DFT results

compound	symmetry	system	functional	remark	result
CdRuLa4	F-43m, #216	r2SCAN-relaxed structure	DFT-HSE06	-	ballistic conductance per unit area across the (001) plane 0.181 ×10¹⁵ S/m²; ballistic conductance per unit area across the (110) plane 0.182 ×10¹⁵ S/m²; ballistic conductance per unit area across the (111) plane 0.180 ×10¹⁵ S/m²
clean Pt(111)	-	reaction BuPO3H2 → O2P(OH)Bu* + H* (by O-H scission; BuPO3H2 = butylphosphonic acid), A = 1.07 nm² per cell	optB88-vdW//r2SCAN+rVV10	r2SCAN+rVV10 missed its lab check on barriers; its electronic state is in doubt	surface reaction barrier starting from the adsorbed state 0.69 eV; ΔE‡ relative to the separated reactants -0.72 eV
LiAl3	Pm-3m, #221	random vacancies on the Al sublattice, c = 5.8/100 per lattice site, or 8% relative to Al sites only	r2SCAN on PBEsol geometries	-	approximate percentage of the projected density of states at EF on Li atoms 13 %; approximate percentage of the projected density of states at EF on Al atoms 87 %
amorphous oxide of Ga and Zn in the atomic ratio 2:1	-	O atom (neighbours Ga at 1.81 Å (which has 4 O), Zn at 1.88 Å (4 O), Ga at 1.88 Å (3 O); 2.51 Å from the defect) at an O vacancy holding one H (charge 0; as H on metal; the missing O was bonded to 2 Ga and 2 Zn; nearest metals Ga at 1.9 Å, Zn at 2.1 Å, Ga at 2.1 Å, Zn at 3.2 Å and Ga at 3.2 Å)	LAK on r2SCAN geometries	a learned potential made the glass; this form is never the stable one in HSE06	atomic s spin population ρs in the PAW sphere 0.003 electrons; p contribution to the atom's net spin in its projector augmented-wave (PAW) sphere 0.035 electrons
amorphous Al2O3 film surface with an areal OH density of 7.2/nm²	-	reaction OH* + PhPO3H2 → C6H6O3P* + H2O (PhPO3H2 = phenylphosphonic acid), surface cell area 1.11 nm², p = 10 Pa	transition-state theory on optB88-vdW//r2SCAN+rVV10	r2SCAN+rVV10 missed its lab check on sticking probabilities; includes a surface proton's move; one patch of a glass that a learned potential made; the slab has a lower form; with estimated vibrations	lg(r_net / s⁻¹) per site, competing pathways excluded, T = 150 °C 3.7; lg(r_net / s⁻¹) per site, competing pathways excluded, T = 250 °C 4.3; lg(r_net / s⁻¹) per site, competing pathways excluded, T = 350 °C 4.2; lg(r_net / s⁻¹) per site, competing pathways excluded, T = 450 °C 4.2
elementary step SiHN(CH3)2* + * → N(CH3)2* + SiH* on Si-terminated TiSi2(111) in the C54 phase	-	-	harmonic transition-state theory on RPBE//rev-vdW-DF2	-	log₁₀ of the forward rate constant kf (s⁻¹) at 200 °C 3.0; log₁₀ of the forward rate constant kf (s⁻¹) at 300 °C 4.6; log₁₀ of the forward rate constant kf (s⁻¹) at 400 °C 5.7; log10 of the reverse reaction rate per site in s⁻¹ at unit coverages and 300 °C 9.4
gas-phase reaction AsMe2(SMe) → AsMe2 + SMe	-	-	r2SCAN-D4//PBE0-D3(BJ)	not checked against measurements	ΔH_diss(298 K) of the bond 244.8 kJ/mol
SiFI₃* → SiI₃* + F* on the Si-terminated NbSi₂(101̄2) surface	-	-	optB88-vdW//rev-vdW-DF2	the same calculation in rev-vdW-DF2 missed its lab check; the path may rise further; only an estimate, as no saddle converged	barrier height from the adsorbed reactant to the transition state 0.31 eV; energy of the activated complex relative to the reactant in the gas phase -0.51 eV